{"formula": "TiBr adsorbed on the Si-terminated C54 TiSi₂(111) surface", "xc": "rev-vdW-DF2", "nearest surface Si distance from adsorbate Ti [Å]": 2.57, "shortest adsorbate-surface Ti-Ti bond length [Å]": 2.70, "intramolecular Ti–Br bond length of the adsorbed species [Å]": 2.37}
{"formula": "TiI adsorbed on Si-terminated TiSi(210) (axes b < c < a)", "xc": "rev-vdW-DF2", "nearest surface Si distance from adsorbate Ti [Å]": 2.46, "shortest adsorbate-surface Ti-Ti bond length [Å]": 2.74, "nearest surface Ti distance from adsorbate I [Å]": 2.94, "intramolecular Ti–I bond length of the adsorbed species [Å]": 2.72}